Simulation summary

r²SCAN gives interstitial O in a stack of amorphous HfO2 between Pt(111) electrodes (2.9 Å inside the electrode from interface 1, 9.9×10¹³ per cm²) (remark: one site in one model; not checked against measurements) a formation energy at the electrode's Fermi level (against O2 molecules) of 1.02 eV.
HSE06 gives H on O's site in a stack of orthorhombic Hf0.5Zr0.5O2 between TiN(111) electrodes with 5.6 more O per nm² (1.9 Å from the electrode's outer plane at interface 1, at a site bonded to 2 Hf + 3 Ti, 6.3×10¹³ per cm²) (remark: one site in one model; run without spin; not checked against measurements) a formation energy at the electrode's Fermi level (against H2 molecules and O2 molecules) of 5.00 eV.
r²SCAN gives interstitial H in a stack of amorphous HfO2 sandwiched between W(110) electrodes, with an excess of 6.2 O per nm² (3.8 Å into the electrode, measured from interface 1, 8.8×10¹³/cm²) (remark: one site in one model; not checked against measurements) a formation energy at the electrode's Fermi level (against H2 molecules) of 0.76 eV.
LAK predicts that a Ti vacancy in a stack of monoclinic HfO2(010) between TiN(001) electrodes (at interface 1, in the electrode monolayer next to the oxide, with 5 N–defect and 1 O–defect bonds, 9.4×10¹³ cm⁻²) (remark: one site in one model; not checked against measurements) has a formation energy at the electrode's Fermi level (against hcp Ti) of 3.71 eV.
HSE06 predicts that the N-on-O substitution in a metal-insulator-metal stack (monoclinic HfO2(010), Mo(110) electrodes, 5.6 added O/nm²) (in the m-HfO2 dielectric, 9.9 Å from the terminating plane of the electrode at interface 1, first shell of 3 Hf, density per area 9.4×10¹³ cm⁻²) (remark: one site in one model; not checked against measurements) has a formation energy at the electrode's Fermi level (against N2 molecules and O2 molecules) of 3.73 eV.
LAK gives vacant O site in a stack of (010)-oriented monoclinic ZrO2 between TiN(001) contacts with 5.5×10¹⁴ more O atoms per cm² (in the m-ZrO2 dielectric, 9.3 Å from the terminating plane of the electrode at interface 1, first shell of 3 Zr, density per area 9.2×10¹³ cm⁻²) (remark: one site in one model; a lone defect's would differ; not checked against measurements) a formation energy at the electrode's Fermi level (against O2 molecules) of 5.97 eV, a scavenging energy to move this site's O into the electrode (negative if favourable) (on an inner site of the electrode's N, which is pushed towards the interface or into it) of 5.28 eV, a scavenging energy to move this site's O into the electrode (negative if favourable) (in a vacancy of N that the electrode already has) of 1.25 eV and an energy to move this site's O to the nearer interface (negative if favourable) of 4.11 eV.
r²SCAN predicts that V_O in a monoclinic-HfO2(001) stack between Ti3AlC(001) electrodes (in the m-HfO2 dielectric, 8.7 Å from the terminating plane of the electrode at interface 1, first shell of 3 Hf, density per area 7.5×10¹³ cm⁻²) (remark: one site in one model; not checked against measurements) has a formation energy at the electrode's Fermi level (against O2 molecules) of 6.86 eV, a scavenging energy to move this site's O into the electrode (negative if favourable) (between the electrode's inner atoms) of 2.69 eV, a scavenging energy to move this site's O into the electrode (negative if favourable) (in a vacancy of C that the electrode already has) of 1.23 eV and an energy to move this site's O to the nearer interface (negative if favourable) of 1.27 eV.
PBEsol predicts that O interstitial in an Pt(111)/amorphous SiO2/Pt(111) stack (interface #2, 1.0 Å from the electrode's outermost atomic layer, 9.9×10¹³/cm²) (remark: one site in one model; not checked against measurements) has a formation energy at the electrode's Fermi level (against O2 molecules) of -1.38 eV.
LAK predicts that a vacancy on an O site in an Ru(0001)/a-SiO2/Ru(0001) stack enriched by 1.1 O atoms per square nanometre (distance to the outermost electrode plane 8.3 Å, interface 1, in am-SiO2, coordination 2 Si, sheet density 10.5×10¹³ cm⁻²) (remark: one site in one model; not checked against measurements) has a formation energy at the electrode's Fermi level (against O2 molecules) of 5.56 eV, a scavenging energy to move this site's O into the electrode (negative if favourable) (between the electrode's inner atoms) of 6.42 eV and an energy to move this site's O to the nearer interface (negative if favourable) of 2.49 eV.
PBEsol predicts that a W vacancy in a stack of orthorhombic Hf0.5Zr0.5O2 between W(001) electrodes with 6.0 more O per nm² (at interface 1, in the electrode monolayer next to the oxide, with 2 O–defect and 6 W–defect bonds, 7.5×10¹³ cm⁻²) (remark: one site in one model; includes another atom's leaving its site; includes a wider rearrangement of the stack; not checked against measurements) has a formation energy at the electrode's Fermi level (against bcc W) of 1.47 eV.
LAK gives V_O in a monoclinic-HfO2(001) stack between TaN(001) electrodes (in the m-HfO2 dielectric, 4.6 Å from the terminating plane of the electrode at interface 2, first shell of 3 Hf, density per area 7.5×10¹³ cm⁻²) (remark: one site in one model; not checked against measurements) a formation energy at the electrode's Fermi level (against O2 molecules) of 7.01 eV, a scavenging energy to move this site's O into the electrode (negative if favourable) (between the electrode's inner atoms) of 4.88 eV, a scavenging energy to move this site's O into the electrode (negative if favourable) (in a vacancy of N that the electrode already has) of 4.83 eV and an energy to move this site's O to the nearer interface (negative if favourable) of 1.19 eV.
r²SCAN gives oxygen vacancy in TiN(001)/amorphous Al2O3/TiN(001) capacitor stack with 5.2 nm⁻² of additional oxygen (1.9 Å from the outermost atomic plane of the electrode at interface 1, coordinated by 2 Al and 1 Ti, 8.6×10¹³ cm⁻²) (remark: one site in one model; includes a wider rearrangement of the stack; not checked against measurements) a formation energy at the electrode's Fermi level (against O2 molecules) of 5.91 eV, a scavenging energy to move this site's O into the electrode (negative if favourable) (between the electrode's inner atoms) of 7.41 eV, a scavenging energy to move this site's O into the electrode (negative if favourable) (in a vacancy of N that the electrode already has) of 1.05 eV and an energy to move this site's O to the nearer interface (negative if favourable) of 3.67 eV.
LAK predicts that Y_Hf in the Ru(0001)/a-HfO2/Ru(0001) stack (2.7 Å from the outermost atomic plane of the electrode at interface 1, coordinated by 5 O and 3 Ru, 10.5×10¹³ cm⁻²) (remark: one site in one model; far spins add noise; not checked against measurements) has a formation energy at the electrode's Fermi level (against hcp Y and hcp Hf) of -0.14 eV.
PBEsol gives an O vacancy in a stack of amorphous SiO2 between Mo(110) electrodes with 1.8 more O per nm² (1.7 Å from the electrode's outer plane at interface 1, at a site bonded to 2 Mo + 1 Si, 8.9×10¹³ per cm²) (remark: one site in one model; only metastable here; includes a wider rearrangement of the stack; not checked against measurements) a formation energy at the electrode's Fermi level (against O2 molecules) of 4.26 eV, a scavenging energy to move this site's O into the electrode (negative if favourable) (between the electrode's inner atoms) of 3.33 eV and an energy to move this site's O to the nearer interface (negative if favourable) of 0.17 eV.
r²SCAN predicts that interstitial F in a stack of amorphous HfO2 and amorphous SiO2 between TiN(001) electrodes with 1.7 more O per nm² (1.8 Å from the electrode's outer plane at interface 1 (with the amorphous HfO2), 8.6×10¹³ per cm²) (remark: one site in one model; includes a wider rearrangement of the stack; not checked against measurements) has a formation energy at the electrode's Fermi level (against F2 molecules) of -3.50 eV.
PBEsol gives interstitial O in a stack of amorphous Al2O3 between W(110) electrodes with 6.2 more O per nm² (1.3 Å from the electrode's outer plane at interface 2, 8.8×10¹³ per cm²) (remark: one site in one model; not checked against measurements) a formation energy at the electrode's Fermi level (against O2 molecules) of -3.99 eV.